DFT results

With HSE06, we obtain for Sr incorporated on the Hf sublattice paired with Nb incorporated on the Hf sublattice in monoclinic hafnium dioxide (P21/c, #14) (charge -2, spin 1/2, about C1 symmetry, nucleus: O with 1 Nb at 2.04 Å and 2 Hf at 2.06 to 2.12 Å, 2.04 Å from the atom with the most spin) an isotropic part of the ¹⁷O hyperfine tensor of 3.19 MHz, an anisotropic ¹⁷O hyperfine coupling constant b (A∥ = a + 2b) of -3.81 MHz, a net spin within the atom's Voronoi cell of 0.034 electrons and an atomic p spin population ρp (PAW sphere) of 0.006 electrons.